Crystal & Space group & System & Functional & Remark & Result \\
\hline
the gas-phase reaction [Ga(vinyl)3]2 → 2 Ga(vinyl)3 & - & - & ωB97M(2)//PBE0-D3(BJ) & not checked against measurements; the dimer is a loose pair & dissociation enthalpy (T = 298 K) 61.7 kJ/mol \\
pair of neutral Mg and Se atoms in vacuum & - & most stable electronic state found within the spin-unrestricted approach & scalar-relativistic r2SCAN & - & ⟨S²⟩ at 0.5 Å 0.00; ⟨S²⟩ at 0.6 Å 0.00; ⟨S²⟩ at 0.7 Å 0.00; ⟨S²⟩ at 0.8 Å 0.00; ⟨S²⟩ at 0.9 Å 0.00; ⟨S²⟩ at 1 Å 0.00 \\
bare NiSi(010), in the setting Pnma, whose b is the shortest axis & - & surface Ni atom (bonded to 4 Si, and to C of the adsorbate; level with the adsorbate-free surface's top heavy atom) beside reacted acetic acid (split into C2H3O (on Ni and Si) and OH (on Si)), coverage 0.89 per nm² & r2SCAN ΔSCF on r2SCAN+rVV10 geometries & its lab check passed, but had no case like this; the thin slab distorts; the surface is metastable, as it has a lower form; its calibration, in a metal, may not carry over; other products may be lower & Ni 2p3/2 core-level binding energy relative to E$_F$ (calibrated against one experimental peak) 852.96 eV \\
a-InGaZnO$_4$ & - & O atom (bonded to 2 In and 2 Zn; 3.53 Å from the defect) at interstitial H (charge +1; as a hydroxyl; nearest metals In at 2.6 Å, Ga at 2.7 Å, Zn at 2.7 Å, Zn at 2.8 Å and Ga at 3.0 Å) & LAK on r2SCAN geometries & such values missed their lab check; a learned potential made the glass & ¹⁷O QCC (C_Q) 1.66 MHz \\
Ir(C2H4)2Cp adsorbed on Si-terminated IrSi(011) (axes b < a < c) & - & - & rev-vdW-DF2 & an adsorbed state has a lower form, perhaps behind a barrier & change in zero-point vibrational energy (ZPVE) upon adsorption 0.04 eV; net Bader charge of the adsorbate 0.31 e; Δφ on adsorption at 1.57 nm² per adsorbate -1.45 eV; highest-frequency harmonic mode of the adsorbate 3155 cm⁻¹ \\
isolated Rh atom on a suspended pristine 1H-MoTe$_2$ monolayer & - & in the ground-state configuration & r2SCAN+rVV10 & - & perpendicular distance from the mid-plane of the sheet 0.00 angstrom; net atomic charge of Rh from Bader analysis -0.37 e; Rh magnetic moment (Hirshfeld) 0.04 Bohr magnetons; total magnetic moment 1 Bohr magnetons; shortest Rh-Mo distance 2.49 angstrom; shortest Rh-Te distance 2.57 angstrom \\
amorphous In-Ga-O with In:Ga = 3:1 & - & O atom (bonded to 1 In and 2 Ga; 3.44 Å from the defect) at an O vacancy holding one H (charge -1; as H on metal; the missing O was bonded to 1 In and 2 Ga; nearest metals Ga at 1.7 Å, Ga at 1.9 Å, In at 2.0 Å, In at 3.2 Å and Ga at 3.2 Å) & LAK on r2SCAN geometries & such values missed their lab check; a learned potential made the glass; it may ionize in a larger cell; metals trap two of the electrons, and in HSE06 such forms are almost never as stable as charge +1 & ¹⁷O QCC (C_Q) 5.67 MHz \\
an isolated pair of neutral P and Ba atoms & - & lowest electronic state found & scalar-relativistic r2SCAN & - & HOMO energy at 2 Å -3.29 eV; HOMO energy at 2.2 Å -3.78 eV; HOMO energy at 2.4 Å -3.46 eV \\
hydroxyl-covered monoclinic HfO$_2$($\bar{1}$11) with OH densities of 2.3 nm⁻² (terminal) and 2.3 nm⁻² (bridging) & - & F atom (bonded to Cl, and to Hf of the surface) of intact adsorbed ClF3, adsorbed at a surface density of 0.76 × 10¹⁴ per cm² & HSE06 ΔSCF on r2SCAN+rVV10 geometries & not checked against measurements; partly dissociated, with a bond stretched by over 18%; at best metastable, as a reacted form is lower; less sure, as electrons probably drifted into a level that the hole pulls down & F 1s CLS (ref. F bonded to Cl in ClF$_3$ gas, heavy-neighbour distance 1.71 Å) -1.17 eV \\
Ruddlesden-Popper phase Sr$_3$Hf$_2$O$_7$ & - & (001) film at +2% biaxial strain, space group Cmc21 & GGA-PBEsol & not checked against measurements & energy cost of straining the stress-free cell 100.4 meV per formula unit; in-plane stress (σ$_{xx}$ + σ$_{yy}$)/2 (tensile positive) 4.6 GPa \\
a free-standing (101) film of 4 cation layers cut from anatase (I41/amd) TiO2 & - & 2×1 cell, with 2 H2O taken up on each face per 39 Å² cell & r2SCAN+rVV10 & not checked against measurements; these methods wrongly put other TiO2 phases below rutile & total energy minus the energies of bulk rutile (P42/mnm) and isolated H$_2$O at 0 K 0.2 meV per cation; relative energy of the corresponding bulk phase (bulk rutile, P42/mnm, taken as zero) -4.3 meV per cation \\
Ru & P63/mmc & randomly placed interstitial O atoms, 12.0 per 100 lattice sites & GGA-PBEsol & - & typical nearest-neighbour O–O separation 2.62 angstrom; typical nearest-neighbor distance from O to Ru 1.92 angstrom; typical nearest-neighbour Ru–Ru separation 2.53 angstrom \\
protolytic cleavage of a ligand from TaF$_5$ by CH$_3$CH(CH$_3$)OH yielding Ta(CH$_3$CH(CH$_3$)O)F$_4$ and HF in the gas phase & - & - & ωB97M-V//ωB97X-D3(BJ) & this method missed its lab check on transition metals' reaction enthalpies & heat of reaction ΔH at 298 K 0.8 kJ/mol; ΔG$_r$ at 1 bar and 100 °C 10.3 kJ/mol; ΔG$_r$ at 1 bar and 200 °C 13.8 kJ/mol; ΔG$_r$ at 1 bar and 300 °C 17.3 kJ/mol; ΔG$_r$ at 1 bar and 400 °C 20.8 kJ/mol \\
single Re atom on suspended monolayer h-BN with a six-atom nanopore (one ring missing), 6 rim atoms each saturated by one H & - & as-landed position, N$_{sheet}$ = 72 with PBC & HSE06+rVV10 on r2SCAN+rVV10 geometries & - & top filled electronic level, measured from the vacuum level on the side where the atom sits -5.06 eV; LUMO level, with the atom-side vacuum level as zero -2.77 eV \\
MeCHO adsorbed on amorphous Al2O3 with 7.2 OH per nm² & - & coverage 0.90 per nm², reacted: 1 of its C on 1 O, its O on 2 Al, H2O came loose from the slab, and in the surface 2 Al-O and 1 O-H bonds opened and 1 O-H bond formed & ωB97M-V//r2SCAN+rVV10 & not checked against measurements; one small patch, and a learned potential made the glass; the surface is metastable, as it has a lower form; other products may be lower & reactive adsorption energy relative to the gas-phase molecule (negative = exothermic) -1.10 eV \\
the aqueous oxidation of the Si-Si bond of SiH2-SiH2 in the ring SiH2(SiH2)4 (a cluster model of amorphous silicon) by HO2⁻ & - & 3 further explicit waters, etchant at 1 mol/L, an alternative to the lowest path found, multistep oxidation & PBE0-D3(BJ)/SMD//B3LYP-D4 & this method missed its lab check & ΔG‡(25 °C, largest rise from reactants or any earlier minimum) 44.8 kJ/mol \\
gas-phase reaction Sn(NH2)4 → Sn(NH2)3 + NH2 & - & - & PBE0-D3(BJ) & - & interatomic distance from tin to the nitrogen atom of the leaving ligand in the reactant 2.022 angstrom; total Wiberg-Mayer bond index to the leaving ligand 0.82; relaxed force constant of the breaking bond 267 N/m; q$_{Bader}$(LG), reactant (LG = leaving group) -0.54 e; electronic dissociation energy with fragments kept at their geometries in the reactant 330 kJ/mol \\
near-interfacial Si atom occupying one C site in a stack of SiO$_2$ on the polar planes of 4H-SiC & - & 0.4 Å into the 4H-SiC from interface 2, the C face, (000-1), of 4H-SiC against SiO2, at a site bonded to 4 Si, Fermi level at the VBM of 4H-SiC, against Si and graphite & HSE06 hybrid DFT & one site in one model; not checked against measurements & formation energy of the +1 charge state 3.01 eV; formation energy of the 0 charge state 3.39 eV; formation energy of the -1 charge state 8.08 eV \\
2H-phase MoS$_2$ (P63/mmc) with 6.25% substitution of P for S (dopant density 2.3×10²¹ cm⁻³) & - & neutral dopants periodically arranged in the layered bulk, cell fixed to the undoped r2SCAN+rVV10 one, spin-orbit interaction omitted & LAK on r2SCAN+rVV10 geometries & not checked against measurements & ΔE on doping of the lowest split VBM level -0.630 eV; spectral weight of the lowest sublevel of the split valence band edge 14 %; ΔE on doping of the 2nd-lowest split VBM level 0.315 eV; spectral weight in the next-to-lowest level arising from valence band edge splitting 82 % \\
amorphous oxide with a metal composition of In:Ga:Zn = 4:1:1 & - & Zn atom (bonded to 4 O; 3.90 Å from the defect) at interstitial H (charge -1; as H on metal; nearest metals In at 1.9 Å, Zn at 2.0 Å, In at 2.0 Å, Ga at 3.2 Å and In at 3.5 Å) & r2SCAN meta-GGA & not checked against measurements; a learned potential made the glass; usually not the lowest form at this charge; without the cell's charged background, about 0.2 eV higher per unit of positive charge; with the core hole its sign may differ & Zn 1s BE shift (initial state only) vs. mean Zn BE of the defect-free film 0.14 eV; initial-state ΔBE(Zn 1s) vs. the same atom without the defect -0.04 eV \\
loss of a C atom from CNH$_2$* to the Al/Ir-terminated IrAl(110) surface, leaving NH$_2$* + C* & - & - & harmonic transition-state theory on r2SCAN+rVV10//rev-vdW-DF2 & the same calculation in rev-vdW-DF2 missed its lab check on barriers; the surface itself rearranges & log10 of the forward rate coefficient in s⁻¹ at 200 °C -5.6; log10 of the forward rate coefficient in s⁻¹ at 300 °C -2.3; log10 of the forward rate coefficient in s⁻¹ at 400 °C 0.0; lg(k$_{rev}$/s⁻¹) at 300 °C, site-normalised, unit coverages 5.9 \\
Al(CH$_3$)$_3$I + TaI$_4$ → Al(CH$_3$)$_2$I + Ta(CH$_3$)I$_4$ reaction with all species adsorbed on Al-terminated Al$_3$Ta(110) & - & - & rev-vdW-DF2 & this method missed its lab check; only an estimate, as no saddle converged; further bonds break past the saddle & activation barrier with respect to the separately adsorbed reactants 1.27 eV \\
S-site N in free-standing 2H-WS$_2$ single layer & - & - & HSE06 hybrid DFT & such values missed their lab check & ε(+/0) − E$_v$ -0.12 eV; E$_c$ − ε(+/0) 2.48 eV; defect level ε(+1/0) with respect to the vacuum level -6.23 eV; ε(0/−) − E$_v$ 1.02 eV; E$_c$ − ε(0/−) 1.34 eV; defect level ε(0/-1) with respect to the vacuum level -5.09 eV \\
tetragonal (P42/nmc) ZrO2 with Y on 12.5% of the cation sites and compensating vacancies on 3.12% of the O sites, with the dopants filling adjacent cation planes in turn, normal to the polar phase's a axis & - & stress-free, Zr28Y4O62 cell & HSE06 on r2SCAN+rVV10 geometries & not checked against measurements; the polar phase is strongly distorted & E$_{HOMO}$ − E$_{HOMO}$(polar Pca2_1 phase), anion-aligned -0.06 eV; conduction band minimum relative to that of the polar Pca21 phase (aligned at the anions) 0.17 eV \\